| formula | symmetry | case | functional | remark | result |
|---|---|---|---|---|---|
| aqueous-phase ligand exchange [In(H2PO4)(H2O)5]²⁺ + H2PO4⁻ → [In(H2PO4)2(H2O)4]⁺ + H2O | - | ligand, in any protonation state: phosphate | ωB97M-V/SMD//B3LYP-D4 with no outer waters | this method missed its lab check; the method's mean absolute error on like measurements is 8.1 log units | log10 of the stability constant at 25 °C 8.0; ΔG° of reaction at 25 °C -45.9 kJ/mol |
| CH3NH2 adsorbed on Si-terminated ZrSi2(021) (axes c < a < b) | - | - | rev-vdW-DF2 | this method missed its lab check on binding energies | harmonic Gibbs free energy of adsorption at 10 Pa and 200 °C 0.20 eV; harmonic Gibbs free energy of adsorption at 10 Pa and 300 °C 0.44 eV; harmonic Gibbs free energy of adsorption at 10 Pa and 400 °C 0.69 eV |
| clean CoSi2(111) surface with Si–Co–Si trilayer termination | - | intact adsorbed AlMe2Cl, coverage 0.91 per nm² | r2SCAN on r2SCAN+rVV10 geometries | at best metastable, as a reacted form is lower | Φ_(surface+adsorbate) 5.16 eV |
| Sc + In system (two neutral atoms in free space) | - | lowest electronic state found, head-on collision, by centre-of-mass energy | scalar-relativistic r2SCAN | not checked against measurements | minimum approach distance at an energy of 1000 eV 0.603 Å; minimum approach distance at an energy of 3000 eV 0.413 Å |
| amorphous Si36N22C28H54 (SiCN:H, [H] = 39 at.%) | - | reaction Si-C + H2S → Si-SH + H-C of one molecule with one Si-C bond, at one 1.85 Å bond picked as typical, with the attacked Si bonded to 1 H, 1 N and 2 C, and the leaving C to 1 H and 3 Si at angles of 106°, 110° and 116° to the bond | r2SCAN+rVV10 | this method missed its lab check on reaction energies; the glass is a bond-switching model | ΔG_rxn (25 °C, each gas at 1 bar) 1.91 eV; ΔG_rxn (400 °C, each gas at 1 bar) 2.53 eV; ΔG_rxn (900 °C, each gas at 1 bar) 3.32 eV |
| an O vacancy near the interface of amorphous HfO2 on amorphous In3GaZn2O8 | - | 1.2 Å into the amorphous In3GaZn2O8 from interface 1, total charge +2, reaction: H in the O vacancy + H on a nearby anion → the vacancy + H2 | r2SCAN | one path at one site in one model; the H2 is bound to the site; not checked against measurements | E_a (forward) 2.41 eV; backward barrier 0.04 eV; reaction energy, ΔE 2.37 eV |
| In-Zn-O in the amorphous phase (In:Zn at. ratio 1:2) | - | O atom (neighbours Zn at 1.92 Å (which has 3 O), Zn at 2.00 Å (5 O), In at 2.08 Å (4 O); 3.13 Å from the defect) at interstitial H (charge -1; as H on metal; nearest metals Zn at 1.6 Å, In at 2.3 Å, In at 2.5 Å, Zn at 2.8 Å and In at 3.1 Å) | LAK ΔSCF on r2SCAN geometries | not checked against measurements; a learned potential made the glass; the structure isn't a minimum in HSE06; usually not the lowest form at this charge; includes a lasting rearrangement of the glass; without the cell's charged background, about 0.2 eV higher per unit of positive charge | O 1s core-level shift (CLS) from the mean O binding energy in the pristine film 0.33 eV |
| amorphous Al2O3 with 7.2 OH per nm² | - | surface O atom (bonded to H and Al, and to Ga of the adsorbate; level with the adsorbate-free surface's top heavy atom) beside intact adsorbed GaMe3, coverage 0.90 per nm² | PBEsol ΔSCF on r2SCAN+rVV10 geometries | its lab check passed, but had no case like this; one small patch, and a learned potential made the glass; the surface is metastable, as it has a lower form; a bond of the surface opens | E_B(O 1s) (adsorbate-free surface E_vac = 0, calibrated to one experimental line) 536.99 eV; ΔE_B(O 1s) relative to the substrate line 0.95 eV |
| vacuum-separated HfO2 (011) slab containing 8 cation planes and constructed from the non-centrosymmetric orthorhombic structure (space group Pca2_1) | - | polar axis c, at -1.5% biaxial strain, with 1 × (OH⁻ added on the positive face and H⁺ added on the negative face) per 36 Å² cell | r2SCAN+rVV10 | not checked against measurements; sensitive to the arrangement of H; the k-mesh can miss a band edge | ionization energy at the positive polar face 6.84 eV; ionization energy of the negative polar surface 5.88 eV; electron affinity of the positive polar surface 2.57 eV; EA (negative polar face) 1.61 eV; calculated energy band gap (counting any surface states) 4.3 eV |
| W | Im-3m | in tension along [211], other stresses relaxed | r2SCAN | - | ΔV/V_0 at 1% tensile strain 0.4 %; ΔV/V_0 at 2.5% tensile strain 1.1 %; ΔV/V_0 at 5% tensile strain 2.1 %; ΔV/V_0 at 7.5% tensile strain 3.2 %; ΔV/V_0 at 10% tensile strain 4.1 %; ΔV/V_0 at 12.5% tensile strain 5.0 % |
| OSiO_ads → SiO_ads + O_ads on aluminum-terminated RuAl(100) | - | - | harmonic transition-state theory on optB88-vdW//rev-vdW-DF2 | the same calculation in rev-vdW-DF2 missed its lab check on barriers | log₁₀ of the forward rate constant k_f (s⁻¹) at 200 °C -2.2; log₁₀ of the forward rate constant k_f (s⁻¹) at 300 °C 0.3; log₁₀ of the forward rate constant k_f (s⁻¹) at 400 °C 2.1; log10 of the backward rate constant in site⁻¹ s⁻¹ at 300 °C and unit coverages 9.1 |
| breakdown of Al(C2H5)2F already adsorbed on Al/Ir-terminated IrAl(110) into Al(C2H5)F* and C2H5* | - | - | harmonic transition-state theory on rev-vdW-DF2 | this method missed its lab check on barriers | log₁₀ of the forward rate constant k_f (s⁻¹) at 200 °C 11.3; log₁₀ of the forward rate constant k_f (s⁻¹) at 300 °C 11.6; log₁₀ of the forward rate constant k_f (s⁻¹) at 400 °C 11.8; log10 of the backward rate constant in site⁻¹ s⁻¹ at 300 °C and unit coverages 8.0; log10 γ at 300 °C, γ = reaction probability per gas-surface collision 0.0 |
| Re2P | Pnma | r2SCAN structure, axes b < a < c | PBEsol + Boltzmann transport with a constant relaxation time | the same calculation in r2SCAN missed its lab check on Hall coefficients for a constant mean free path | ordinary R_H (B ∥ a, B → 0, 295 K) -2.29 ×10⁻¹⁰ m³/C; low-field ordinary Hall constant at 295 K for a field applied along the b direction (positive if hole-like) -2.81 ×10⁻¹⁰ m³/C; initial slope dρ_H/dB of the ordinary Hall resistivity at 295 K for B ∥ c (negative if electron-like) 0.515 ×10⁻¹⁰ m³/C; orientation-averaged normal Hall coefficient at 295 K (low field, negative for n-type conduction) -1.53 ×10⁻¹⁰ m³/C |
| polar o-HfO2 with 3.12% of the cations replaced by Cd and 1.56% of the O sites left vacant as compensation | - | stress-free, one quasi-random Hf31CdO63 cell, uniform polarization reversal with the polar and spacer layers swapping roles | LDA | the same calculation in r2SCAN+rVV10 missed its lab check; another path to the same state is lower; real films switch at far lower fields | forward intrinsic coercive field (maximum-slope estimate from the switching path) 22.5 MV/cm; ideal coercive field from the steepest point of the switching energy profile, backward 20.2 MV/cm |
| AlN | - | As-for-N substitution (AsN), charge +2, spin 1, about Cs symmetry, nucleus: Al with 3 N at 1.84 to 1.86 Å and 1 As at 2.31 Å, 2.31 Å from the atom with the most spin | r2SCAN on HSE06 geometries | the isotropic part lacks core polarization | isotropic hyperfine parameter a for ²⁷Al -10.5 MHz; ²⁷Al anisotropic hyperfine constant b (A∥ = a + 2b) 1.11 MHz |
| CHCHCHC surface species on an MoSi2(112) slab (tetragonal, Si-terminated) | - | - | rev-vdW-DF2 | - | shortest C–Si bond length between adsorbate and surface 1.86 Å; shortest C–Mo bond length between adsorbate and surface 2.29 Å; longest carbon-carbon bond length in the adsorbate 1.49 Å; maximum C-H bond length within the adsorbate 1.10 Å |